Formula; Symmetry; Case; Method; Remark; Result
gas-phase protolysis V(N(CH₃)₂)4 + CH₃OH → V(N(CH₃)₂)3(CH₃O) + HN(CH₃)₂; -; -; r2SCAN-D4//ωB97X-D3(BJ); the same calculation in ωB97M-V missed its lab check on transition metals' reaction enthalpies; enthalpy of reaction at 298 K -41.5 kJ mol⁻¹
the aqueous cleavage of the Si-N bond of SiF3-NHSiH3 (a cluster model of silicon nitride) by water; -; 2 further explicit waters, in pure water, associative path; DLPNO-CCSD(T)/CBS//B3LYP-D4 plus ωB97M-V/SMD solvation; this method missed its lab check; "relative Gibbs energy of the pre-reactive complex (25 °C, separated reactants as zero) 24.6 kJ mol⁻¹; relative Gibbs energy of TS1 (Si-O formation, 25 °C, separated reactants taken as zero) 28.3 kJ mol⁻¹; ΔG(INT1, adduct) at 25 °C relative to separated reactants 16.5 kJ mol⁻¹; Gibbs energy at 25 °C of the second transition state, where the silicon–oxygen bond forms, referenced to infinitely separated reactants 53.0 kJ mol⁻¹; ΔG of the second intermediate vs. separated reactants (adduct, 25 °C) 53.7 kJ mol⁻¹; G(TS3, Si-O breaking + H transfer) − G(separated reactants) at 25 °C 52.4 kJ mol⁻¹"
hydroxylated monoclinic HfO₂(1̄11) surface (2.3 terminal OH/nm², 2.3 bridging OH/nm²); -; "surface O atom (bonded to 3 Hf, and to W of the adsorbate; 1.3 Å below the adsorbate-free surface's top heavy atom) beside the adsorbed product of the step O-H* + W(NtBu)2(NMe2)2 → O-W(NtBu)2(NMe2)* + HNMe2, 0.76 nm⁻² coverage"; r2SCAN on r2SCAN+rVV10 geometries; the product may have lower forms; "Bader atomic charge q(O) in the electronic ground state -1.35 e; QTAIM charge of O in the presence of the core hole, including the hole's charge -0.83 e"
Si0.5Ge0.5(100), with OH on each dimer's Si and H on its Ge, on alternate sides of the row; -; band of the umbrella of CH3 bonded to N (6 modes per cell) at the reacting site after the step O-H* + Hf(NMe2)4 → O-Hf(NMe2)3* + HNMe2, 1.2 nm² cell; PBEsol; "not checked against measurements; one random arrangement of the alloy; the product may have lower forms; rough, from few k-points"; IR intensity per cell summed over both in-plane directions 32 km/mol
Pd₂Si (dipalladium silicide); No. 189; manganese diffusion by exchange with a vacancy, substituting for Pd, as a complex with a vacant Pd site; PBEsol on r2SCAN geometries; not checked against measurements; impurity–vacancy binding energy (positive if attractive) 0.07 eV
Ta(NH)I₄* + H* → Ta(NH)I₃* + HI* on the N-terminated ε-TaN(101̄1) surface; -; -; optB88-vdW//rev-vdW-DF2; "this method puts whole depositions too far uphill; a pose with a barely broken bond is lower"; reaction energy with each species adsorbed separately 2.21 eV
an antiparallel bilayer of CdI2-type ZnBr2 on ZrS2 in AbC BaC stacking; -; sites lettered from the bottom, anions in capitals, strained to a common lattice; rev-vdW-DF2; not checked against measurements; "potential step (top vacuum minus bottom vacuum) 68.4 mV; rigid-layer shear (C) mode frequency 13.1 cm^-1; out-of-plane rigid-layer mode frequency 33.6 cm^-1"
amorphous GaZnO_x (Ga/Zn = 1/1); -; "Zn atom (neighbours O at 1.92, 1.98, 2.05 and 2.17 Å; nearest metal Ga at 2.82 Å; 2.34 Å from the defect) at an O vacancy with one H 2.5 Å away (charge 0; as H on metal; the missing O was bonded to 1 Ga and 2 Zn; the metals nearest to the vacant site are Ga at 1.6 Å, Zn at 1.7 Å, Zn at 2.3 Å, Ga at 3.2 Å and Ga at 3.4 Å)"; HSE06 on r2SCAN geometries; "a learned potential made the glass; this form is never the stable one in HSE06"; "spin-up minus spin-down s-electron count in the atomic PAW sphere -0.001 electrons; p-projected spin density integrated over the atomic PAW sphere 0.001 electrons; local d spin magnetization in the PAW sphere 0.003 electrons"
hydrogen diffusing through bulk molybdenum; -; -; r2SCAN; this method missed its lab check; "substitutional H energy relative to the most stable H site there 2.03 eV; relative energy of interstitial H, referenced to the most stable H state there 0.00 eV"
beta-trisilicon tetranitride; No. 176; nearest-neighbor Hf_Si–O_N pair, charge -3, on the N site with 3 Si at 1.73 to 1.74 Å, atom: O with 1 Si at 1.65 Å and 1 Hf at 1.99 Å, part of the defect; r2SCAN ΔSCF; such values missed their lab check; "O 1s core-level shift with respect to O_N in the +1 charge state -5.99 eV; O 1s BE shift due to initial-state effects, relative to the O-on-N defect at q = +1 -5.58 eV; core-hole screening contribution to the O 1s binding-energy shift with respect to substitutional O_N with charge +1 -0.41 eV"
AbC BcA stacking configuration of the parallel MgCl₂-on-HfS₂ bilayer; -; bottom-up stacking notation, uppercase anions, strained into a commensurate 1×1 cell; HSE06 on r2SCAN+rVV10 geometries; not checked against measurements; theoretical energy gap 2.1 eV
the aqueous cleavage of the Si-N bond of Si(NH2)2-NH in the ring Si(NH2)2NH(SiH2NH)3 (a cluster model of silicon nitride) by HF with H3O⁺; -; 3 further explicit waters, etchant at 1 mol/L, its parts already together, associative path; LC-ωPBE-D3(BJ)/SMD//B3LYP-D4; this method missed its lab check; "ΔG(INT3, adduct) vs. separated reactants at 25 °C -86.3 kJ mol⁻¹; Gibbs free energy of TS4 (Si–F bond formation) relative to the separated reactants at 25 °C -46.0 kJ mol⁻¹; relative Gibbs energy of intermediate 4 (adduct, 25 °C, separated reactants taken as zero) -131.1 kJ mol⁻¹; relative Gibbs energy of transition state 5 (Si–N scission, 25 °C, separated reactants = 0) -79.7 kJ mol⁻¹; relative Gibbs energy of the post-reaction complex (25 °C, separated reactants as zero) -140.5 kJ mol⁻¹"
the reaction CH3OH* → CH3O* + H* on Ir(111) precovered with 9.7 O per nm²; -; 1.03 nm² cell; optB88-vdW//rev-vdW-DF2; "the same calculation in rev-vdW-DF2 missed its lab check on clean surfaces' barriers; the barrier may be too high, as the path starts above the reactants' lowest state; the layer rearranges into a higher form than its reference, and a lower one may exist; the search may have missed a lower arrangement of the layer"; "E_TS − E(gas-phase reactant) 0.75 eV; ΔE_TS relative to the clean surface (gas-phase reference for both) 0.74 eV"
ZnInGaO4; R3m; Sb on Zn's site, ordered model, charge +3, no free-carrier scattering, 1e20 defects/cm³; HSE06 (partly with r2SCAN force constants) + T-matrix and Boltzmann transport; "the same calculation in r2SCAN missed its lab check on dopants that give free carriers; the defect's scattering is probably a little low; the real, disordered material conducts heat much less well"; "mean phonon-defect scattering rate at 0.5 THz (force-constant perturbation only) 0.055 ns⁻¹; mean phonon-defect scattering rate at 1 THz (force-constant perturbation only) 1.2 ns⁻¹"
restructured fluorinated hexagonal La₂O₃(0001) bearing F, with 1.7 O per nm² each replaced by 2 F; -; 1.20 nm² surface cell; HSE06//r2SCAN+rVV10; -; shift of the vacuum level from the unmodified surface, relative to the potential deep in the slab 0.34 eV
the gas-phase dissociation SiCl2(py) → SiCl(py) + Cl; -; py: pyridine; CCSD(T)//ωB97X-D3(BJ); not checked against measurements; BDE(0 K) 4.11 eV